We ran HSE06+SOC on hexagonal ZnTe (zinc telluride) (space group P6$_4$22) and found that its undoped conductivity over relaxation time (a, 600 K) is 1.2e-05 ×10¹⁸ per Ω m s and its undoped conductivity over relaxation time (c, 600 K) is 3.8e-05 ×10¹⁸ per Ω m s. When γ-gallium selenide is calculated with HSE06+SOC, the undoped conductivity over relaxation time (c, 900 K) is 0.00015 ×10¹⁸ per Ω m s. We ran HSE06+SOC on orthorhombic Sr$_2$MgSbAs (space group Cmc2$_1$) and found that its undoped conductivity over relaxation time (600 K) is 1e-05 ×10¹⁸ per Ω m s. When Sr4SbNTe (space group Cmcm) is calculated with r2SCAN+SOC (remark: The undoped crystal's own electrons and holes change the coefficient by 10 μV/K or more up to 10¹⁹ per cm³ at 900 K, and the second set's often at heavier doping and lower temperature too. Those values hang on the gap, and on giving electrons and holes the same relaxation time. r2SCAN usually makes a gap too narrow. HSE06 gives these bands a gap of 1.09 eV), the undoped conductivity over relaxation time (a, 300 K) is 2.1e-06 ×10¹⁸ per Ω m s and the undoped conductivity over relaxation time (b, 300 K) is 6.7e-07 ×10¹⁸ per Ω m s. When Mg2Ga2S5 (space group P-3m1) is calculated with r2SCAN+SOC, the undoped conductivity over relaxation time (900 K) is 9.9e-05 ×10¹⁸ per Ω m s. We ran r2SCAN+SOC on orthorhombic BaYCuSeS$_2$ (space group Cmcm) and found that its undoped conductivity over relaxation time (600 K) is 1.1e-05 ×10¹⁸ per Ω m s. When Ba3P14 (space group P21/c) is calculated with r2SCAN+SOC, the undoped conductivity over relaxation time (900 K) is 4e-05 ×10¹⁸ per Ω m s. When hexagonal Ta$_3$AlC$_2$ (space group P6$_3$/mmc) is calculated with HSE06+SOC, the undoped conductivity over relaxation time (c, 300 K) is 22 ×10¹⁸ per Ω m s, the undoped conductivity over relaxation time (c, 600 K) is 29 ×10¹⁸ per Ω m s and the undoped conductivity over relaxation time (c, 900 K) is 38 ×10¹⁸ per Ω m s. When rhombohedral CuInS$_2$ (copper indium sulfide) (space group R3m) is calculated with HSE06+SOC, the undoped conductivity over relaxation time (300 K) is 0.79 ×10¹⁸ per Ω m s, the undoped conductivity over relaxation time (600 K) is 2.3 ×10¹⁸ per Ω m s and the undoped conductivity over relaxation time (900 K) is 4.3 ×10¹⁸ per Ω m s. When orthorhombic BaLaAuTeSe$_2$ (space group Cmcm) is calculated with r2SCAN+SOC, the undoped conductivity over relaxation time (a, 600 K) is 2.1e-05 ×10¹⁸ per Ω m s, the undoped conductivity over relaxation time (b, 600 K) is 3.1e-06 ×10¹⁸ per Ω m s and the undoped conductivity over relaxation time (c, 600 K) is 8.7e-06 ×10¹⁸ per Ω m s. We ran r2SCAN+SOC on hexagonal AgCuGa$_2$O$_4$ (space group P$\bar{6}$m2) (remark: The undoped crystal's own electrons and holes change the coefficient by 10 μV/K or more up to 10¹⁹ per cm³ at 600 K and up to 10²⁰ at 900 K, and the second set's often at heavier doping and lower temperature too. Those values, of which some even have their sign reversed, hang on the gap, and on giving electrons and holes the same relaxation time. r2SCAN usually makes a gap too narrow. HSE06 gives these bands a gap of 1.64 eV) and found that its undoped conductivity over relaxation time (300 K) is 5.1e-05 ×10¹⁸ per Ω m s. When orthorhombic Sn$_2$O(CN$_2$) (tin(II) oxide carbodiimide) (space group Pccn) is calculated with HSE06+SOC, the undoped conductivity over relaxation time (900 K) is 2.2e-05 ×10¹⁸ per Ω m s. When marcasite-type iron diselenide is calculated with HSE06+SOC, the undoped conductivity over relaxation time (900 K) is 0.00044 ×10¹⁸ per Ω m s. We ran r2SCAN+SOC on hexagonal AuAlS$_2$ (space group P6$_3$/mmc) and found that its undoped conductivity over relaxation time (a, 900 K) is 0.00013 ×10¹⁸ per Ω m s and its undoped conductivity over relaxation time (c, 900 K) is 0.00017 ×10¹⁸ per Ω m s. When In4Se3S (space group P63mc) is calculated with HSE06+SOC, the undoped conductivity over relaxation time (a, 600 K) is 1.4e-05 ×10¹⁸ per Ω m s, the undoped conductivity over relaxation time (a, 900 K) is 0.0014 ×10¹⁸ per Ω m s and the undoped conductivity over relaxation time (c, 600 K) is 2.9e-05 ×10¹⁸ per Ω m s. We ran HSE06+SOC on LaCuMg2S4 (space group Cmcm) and found that its undoped conductivity over relaxation time (a, 900 K) is 1.9e-05 ×10¹⁸ per Ω m s, its undoped conductivity over relaxation time (b, 900 K) is 1.7e-05 ×10¹⁸ per Ω m s and its undoped conductivity over relaxation time (c, 900 K) is 1.3e-05 ×10¹⁸ per Ω m s. When orthorhombic BiSeI (bismuth selenoiodide) (space group Pnma) is calculated with HSE06+SOC, the undoped conductivity over relaxation time (a, 600 K) is 8.5e-06 ×10¹⁸ per Ω m s, the undoped conductivity over relaxation time (b, 600 K) is 3.8e-05 ×10¹⁸ per Ω m s and the undoped conductivity over relaxation time (c, 600 K) is 1.4e-05 ×10¹⁸ per Ω m s. We ran HSE06+SOC on AlAsS3 (space group C2/m) and found that its undoped conductivity over relaxation time (900 K) is 0.00010 ×10¹⁸ per Ω m s. We ran r2SCAN+SOC on vacancy-ordered layered perovskite cesium bismuth bromide and found that its undoped conductivity over relaxation time (a, 900 K) is 4.5e-05 ×10¹⁸ per Ω m s and its undoped conductivity over relaxation time (c, 900 K) is 4.2e-05 ×10¹⁸ per Ω m s. We ran r2SCAN+SOC on hexagonal ZnO (zinc oxide) (space group P6$_3$mc) (remark: The undoped crystal's own electrons and holes change the coefficient by 10 μV/K or more up to 10¹⁸ per cm³ at 900 K, and the second set's often at heavier doping and lower temperature too. Those values hang on the gap, and on giving electrons and holes the same relaxation time. r2SCAN usually makes a gap too narrow. HSE06 gives these bands a gap of 2.45 eV) and found that its undoped conductivity over relaxation time (a, 600 K) is 8.9e-05 ×10¹⁸ per Ω m s and its undoped conductivity over relaxation time (c, 600 K) is 8.8e-05 ×10¹⁸ per Ω m s. When Bi3AsS6 (space group Cmc21) is calculated with HSE06+SOC, the undoped conductivity over relaxation time (600 K) is 2.6e-05 ×10¹⁸ per Ω m s. When hexagonal-diamond Ge (space group P63/mmc) is calculated with HSE06+SOC, the undoped conductivity over relaxation time (300 K) is 0.0029 ×10¹⁸ per Ω m s, the undoped conductivity over relaxation time (600 K) is 0.14 ×10¹⁸ per Ω m s and the undoped conductivity over relaxation time (900 K) is 0.77 ×10¹⁸ per Ω m s. When monoclinic Cu$_2$ZrSeS$_2$ (space group C2/m) is calculated with r2SCAN+SOC (remark: The undoped crystal's own electrons and holes change the coefficient by 10 μV/K or more up to 10¹⁸ per cm³ at 600 K and up to 10¹⁹ at 900 K, and the second set's often at heavier doping and lower temperature too. Those values hang on the gap, and on giving electrons and holes the same relaxation time. r2SCAN usually makes a gap too narrow. HSE06 gives these bands a gap of 1.23 eV), the undoped conductivity over relaxation time (300 K) is 3.6e-06 ×10¹⁸ per Ω m s. When orthorhombic SnWO$_4$ (tin tungstate) (space group Pnna) is calculated with HSE06+SOC, the undoped conductivity over relaxation time (a, 900 K) is 8.3e-05 ×10¹⁸ per Ω m s, the undoped conductivity over relaxation time (b, 900 K) is 1e-05 ×10¹⁸ per Ω m s and the undoped conductivity over relaxation time (c, 900 K) is 4.1e-05 ×10¹⁸ per Ω m s.